crystal & symmetry & case & method & remark & result \\
\hline
reaction Ru(EtCp)2* → Ru(cyclo[C(CH2CH3)CCHCHCH])(EtCp)* + H* on Ru(10-15) precovered with 5.9 CO per nm² & - & simulation cell of 1.69 nm² in the surface plane & harmonic transition-state theory on RPBE//rev-vdW-DF2 & an adsorbate's ring lies on the surface, and has nearly left its metal; the barrier may be too low, as DFT didn't follow the whole path; may be too fast, as any rise to the separated fragments isn't counted; the reactant is unbound in this method, so this means little & log10(k1/s⁻¹), forward step, T = 200 °C 11.5; log10(k1/s⁻¹), forward step, T = 300 °C 11.8; log10(k1/s⁻¹), forward step, T = 400 °C 12.0 \\
Hf-O bond breaking by H₃PO₄(aq) in HfO₂ modeled as a Hf(OH)₃-OHf(OH)₃ cluster & - & 1 additional explicit water molecule(s), 1 M etchant, pathway starting with coordination of the new group to the metal & r2SCAN-D4/SMD//B3LYP-D4 & this method missed its lab check; in ωB97M-V/SMD it lies below a neighboring minimum, so is no barrier from that side; includes the metal's uptake of water; the metal may hold too few waters; forms with a further bridge, which can be much lower, were left out & Gibbs energy of activation Δ‡G for TS1 measured from the isolated reactants (formation of the Hf-O bond, 25 °C) -55.8 kJ/mol \\
Si(OH)₃-Si(SiH₃)(GeH₃)₂/H2O etch reaction (SiGe cluster model, Si-Si bond breaking, aqueous) & - & associative pathway in pure water, 3 extra explicit H2O & ωB97M-V/SMD//B3LYP-D4 & this method missed its lab check; the change with temperature is unreliable & ΔG‡(80 °C, largest rise from reactants or any earlier minimum) 94.4 kJ/mol; log₁₀(k_TST/s⁻¹) per bond (pure H₂O, 80 °C) -1.1; ΔG‡(160 °C, largest rise from reactants or any earlier minimum) 110.0 kJ/mol; log₁₀(k_TST/s⁻¹) per bond (pure H₂O, 160 °C) -0.3 \\
diffusion of the interstitial F along the (211) twin boundary in C11b MoSi2 & - & - & DFT (PBEsol) & not checked against measurements; some host atoms leave their sites in the lowest form & energy barrier to migration along [12̄0] 1.07 eV; energy barrier to migration along [215̄] 1.07 eV; minimum migration barrier over directions, relative to the bulk value 0.84 eV; migration barrier in the easiest direction minus the bulk's, plus the segregation energy -2.13 eV \\
hexagonal lanthanum oxide & - & pair made of a Si dopant on a La site and a Si dopant on a La site, charge 0, C1 but nearly Cs symmetry, local vibrational mode: the 2nd highest of 6, mainly a stretch of O-Si & DFT (r2SCAN) & - & squared amplitude of the normalised mass-weighted eigenvector on one O atom at a distance of 1.65 Å from the defect Si 0.52; mode kinetic energy fraction on the defect Si with the shorter nearest-neighbor Si–O distance 0.28; squared amplitude of the normalised mass-weighted eigenvector on one O atom at a distance of 1.64 Å from the defect Si 0.16; inclination to the crystallographic c axis of the motion of whichever defect Si is nearer to its closest O 36 deg \\
a-InZnO (In:Zn = 5:1) & - & In atom (with a share of the trapped electrons; neighbours O at 2.09, 2.22, 2.25, 2.37 and 2.40 Å; nearest metal In at 2.89 Å; 3.95 Å from the defect) at interstitial H (charge -1; as a hydroxyl; nearest metals In at 2.5 Å, In at 2.5 Å, In at 2.6 Å, In at 2.9 Å and In at 2.9 Å) & LAK on r2SCAN geometries & such values missed their lab check, which had only other elements; a learned potential made the glass; the structure isn't a minimum in HSE06; it may ionize in a larger cell; metals trap two of the electrons, and in HSE06 such forms are almost never as stable as charge +1; includes a lasting rearrangement of the glass & C_Q(¹¹⁵In) -271 MHz; quadrupolar asymmetry parameter ηQ 0.67 \\
Sn-doped tetragonal Hf₀.₅Zr₀.₅O₂ (P42/nmc) with 6.25% of the cation sites substituted & - & in-plane lattice fixed to the polar phase's (111) plane at 0% biaxial strain, most stable orientation of this phase, one Hf₁₅Zr₁₅Sn₂O₆₄ special quasirandom structure & HSE06 on r2SCAN+rVV10 geometries & not checked against measurements & highest occupied electronic level measured from that of the polar Pca2_1 film, with energies lined up at the anions -0.15 eV; conduction band edge relative to that of the polar Pca21 film, with levels aligned at the anions 0.22 eV \\
the reaction CH3OH* → CH3* + OH* on Rh(111) precovered with 3.0 CH2CHCH2 per nm² & - & 1.01 nm² cell & harmonic transition-state theory on RPBE//rev-vdW-DF2 & a lower path, on which other bonds change too, may exist & log10(k_rev/s⁻¹) at 300 °C, per site at unit coverages -3.8; decadic logarithm of the reactive sticking coefficient at 300 °C in the absence of blocking by the layer -25.6 \\
α-cristobalite SiO₂(101) with a single-silanol surface concentration of 4.9 × 10¹⁴ cm⁻² & - & reaction O-H* + SiH2Me2 → O-SiHMe2* + H2 (first ligand exchange), periodic cell with a 1.63 nm² cross section & HSE06-D3(BJ)//r2SCAN+rVV10 & not checked against measurements & initial-state adsorption energy ΔE_ads (negative if energetically favourable) -0.46 eV; energy of reaction ΔEr (reactants and products both separated) -1.20 eV; relative energy of the adsorbed product state before desorption (separated reactants = 0) -1.27 eV; desorption energy of the gaseous byproduct 0.07 eV \\
amorphous In-Ga oxide (In:Ga = 1:2) & - & mean spectrum of 8 random O atoms, defect-free, quenched sample 8, 1 eV broadening, energy scale calibrated to ZnO's measured peak & r2SCAN with half a core hole & not checked against measurements; a learned potential made the glass & cross-section at the top of the only O K-edge NEXAFS peak 1.09 Mb \\
one excess Ca atom in hydrogenated a-SiCN at 21 at.% H & - & in charge state +2, EF = (E_VBM + E_CBM)/2, averaged over the most favourable site per cell & r2SCAN+rVV10 on r2SCAN geometries & not checked against measurements; the glass is a bond-switching model; the guest binds to a flaw of the glass in some cells; the glass settled further in some cells & E_sol (ref. bulk Ca) -2.00 eV; solution energy relative to a free Ca atom -4.23 eV \\
a-InGaO (In:Ga = 2:1) & - & O atom (bonded to 3 In and 1 Ga; to 2 In and 1 Ga without the defect; 2.55 Å from the defect) at interstitial H (charge -1; as H on metal; nearest metals In at 1.7 Å, Ga at 2.6 Å, In at 2.8 Å, In at 3.0 Å and In at 3.4 Å) & LAK on r2SCAN geometries & such values missed their lab check; a learned potential made the glass; usually not the lowest form at this charge; includes a lasting rearrangement of the glass & ¹⁷O NMR quadrupolar coupling parameter C_Q 4.37 MHz \\
ZnInGaO4 & R3m & Ge on Ga's site, ordered model, charge +1, no free-carrier scattering, 1e20 defects/cm³, 300 K, relaxation-time approximation & HSE06 (partly with r2SCAN force constants) + T-matrix and Boltzmann transport & the same calculation in r2SCAN missed its lab check on dopants that give free carriers; the defect's scattering is probably a little low; the real, disordered material conducts heat much less well & Λph at 50% cumulative κph 150 nm \\
Cl diffusion along the Σ3(111)[11̄0] symmetric tilt GB in fcc Cu & - & - & DFT (r2SCAN) & this method missed its lab check & activation enthalpy of diffusion in the [11̄0] direction, including any defect formation enthalpy 1.36 eV; activation enthalpy of diffusion in the [112̄] direction, including any defect formation enthalpy 1.36 eV; change in diffusion activation energy from bulk to boundary (direction of lowest activation energy) -0.08 eV; lowest grain-boundary diffusion activation energy relative to bulk, including the segregation energy -0.07 eV \\
trigonal ditantalum nitride & P3̄1m & Mg dopant on a Ta site, element-rich limits at μi = μi(pure element) or where a vacancy formation energy reaches zero, other compounds neglected & PBEsol on r2SCAN geometries & not checked against measurements & heat of solution of bulk magnesium at the Ta-rich limit 1.17 eV; heat of solution of bulk magnesium at the N-rich limit -0.42 eV \\
elementary step SiHCl₃* → SiCl₃* + H* on the Si-terminated (110) surface of Mo₃Si at a preadsorbed Si coverage of 8.9 nm⁻² & - & simulation cell of 1.35 nm² in the surface plane & rev-vdW-DF2 & this method missed its lab check on clean surfaces' barriers & energy barrier for the surface reaction from the adsorbed initial state 0.40 eV; saddle-point energy with respect to the gaseous reactant -0.07 eV \\
Si₀.₅Ge₀.₅(100) with OH on each dimer's Si and H on its Ge, alternating sides along the row & - & recoil ejection of Si(OH) from the surface, kick along the outward normal to the group Si(OH) as a whole, which has 2 Si-Ge and 1 Si-Si bonds to the surface and whose Si lies 2.13 Å below the highest atom, 1.22 nm² cell at 0 K & DFT (r2SCAN) & Bader's method divides the host's own bonds unreliably & q(Si) of the kicked atom (Bader partitioning, before recoil) 1.05 e; pre-recoil average Bader net charge of the germanium atoms bonded to it 0.04 e; pre-recoil average Bader net charge of the silicon atoms bonded to it 0.04 e \\
Si vacancy with added H near the interface of pseudomorphic Si0.75Ge0.25 on Si(001) & - & depth in Si₀.₇₅Ge₀.₂₅ = 3.4 Å, relative to interface 1 & DFT (r2SCAN) & one site in one model; one charge is only metastable; the same calculation in HSE06 missed its lab check & thermodynamic charge transition level ε(+1/0) referenced to the Si₀.₇₅Ge₀.₂₅ valence band maximum -0.17 eV; thermodynamic charge transition level ε(-1/-2) referenced to the Si₀.₇₅Ge₀.₂₅ valence band maximum 0.93 eV \\
a-InGaO (In:Ga = 3:1) & - & Ga atom (bonded to 4 O; 3.61 Å from the defect) at an O vacancy (charge 0; the missing O was bonded to 3 In; nearest metals In at 1.6 Å, In at 1.8 Å, In at 2.3 Å, Ga at 3.6 Å and In at 3.8 Å) & DFT (r2SCAN) & such values missed their lab check; a learned potential made the glass & ⁷¹Ga NMR quadrupolar coupling parameter C_Q -9.4 MHz; quadrupolar asymmetry parameter ηQ 0.67 \\
cubic molybdenum & Im3̄m & Ir randomly substituted for Mo, concentration of 3.0 per 100 host sites & r2SCAN on PBEsol geometries & - & DOS at EF 0.63 states/(eV atom) \\
Al₂O₃ film on the Ga-terminated GaAs(001) substrate & - & added Mg atom (bonded to 3 O at 1.94 to 2.02 Å and 1 As at 2.48 Å; 0.2 Å into the amorphous Al2O3 from the interface) at a Ga dangling bond (backed by two As and one O) with Mg in place of the Ga (charge +2; 0.2 Å into the amorphous Al2O3 from the interface) in a stack & r2SCAN ΔSCF on HSE06 geometries & atoms' shifts narrowly missed their lab check; one small model of the interface; includes a wider rearrangement of the stack; atoms move off their sites; the defect has rebonded away from its first site & Mg 2p line position on the binding-energy scale (GaAs VBM at zero, calibrated to one measured line) 49.95 eV \\
amorphous In2O3 & - & O atom (bonded to 4 In; 3.00 Å from the defect) at interstitial H (charge -1; as H on metal; nearest metals In at 1.9 Å, In at 2.8 Å, In at 2.8 Å, In at 3.1 Å and In at 3.5 Å) & DFT (r2SCAN) & such values missed their lab check; a learned potential made the glass; usually not the lowest form at this charge & ¹⁷O NMR quadrupolar coupling parameter C_Q -3.37 MHz; quadrupolar asymmetry parameter ηQ 0.46 \\
baddeleyite-type hafnium oxide & - & pair made of a Nb dopant on a Hf site and an O vacancy, charge -2, spin 1/2, on the O site with 4 Hf at a mean 2.20 Å, about C1 symmetry, nucleus: O with 3 Hf at 2.03 to 2.15 Å, 3.5 Å from the atom with the most spin & hybrid DFT (HSE06) & - & smallest-magnitude principal value of the ¹⁷O hyperfine tensor -4.88 MHz; ¹⁷O A-tensor eigenvalue of intermediate magnitude -4.99 MHz; principal component of A(¹⁷O) with the largest absolute value -13.8 MHz; core spin-polarisation contribution to A_iso(¹⁷O) 2.27 MHz \\
adsorbed CC(O)CCO on Ir(100) & - & - & rev-vdW-DF2 & this method missed its lab check & ΔEf (vs. CH₄(g), H₂O(g), H₂(g)) 5.71 eV \\